Calculated properties

r2SCAN run on Mg4Pd5Au4 in I4/m finished: Pd 4d orbital occupancy per atom = 9.6, occupied Pd 4d band center relative to the Fermi level = -2.65 eV, Au 5d orbital occupancy per atom = 9.8, occupied Au 5d band center relative to the Fermi level = -4.65 eV
r2SCAN run on NbMnCoPt in Pmmm finished: Nb 4d orbital occupancy per atom = 4.3, occupied Nb 4d band center relative to the Fermi level = -3.14 eV, Mn 3d orbital occupancy per atom = 5.7, occupied Mn 3d band center relative to the Fermi level = -2.61 eV, Co 3d orbital occupancy per atom = 7.9, occupied Co 3d band center relative to the Fermi level = -1.94 eV